V_O near the a-Al$_{2}$O$_{3}$/a-SiO$_{2}$ interface, 2.6 Å into the amorphous Al2O3 from interface 1 by HISS (remark: one site in one model; a metastable level in HSE06; includes a wider rearrangement of the stack; the same calculation in HSE06 missed its lab check) → ε(-1/-2) − E$_{VBM}$, a-Al$_{2}$O$_{3}$ 5.38 eV
vacant oxygen site near the boundary between (001)-oriented SnO and its amorphous Al$_{2}$O$_{3}$ overlayer, 0.8 Å into the amorphous Al2O3 from interface 2, at a site bonded to 2 Al by HSE06+D3(BJ) (remark: one site in one model; one charge is only metastable; includes a wider rearrangement of the stack; not converged with the cell's size; a lower structure may be missing; this method missed its lab check) → ε(+2/0) − E$_{VBM}$, a-Al$_{2}$O$_{3}$ 3.34 eV, energy from the +2/0 transition level up to the amorphous Al$_{2}$O$_{3}$ CBM 2.09 eV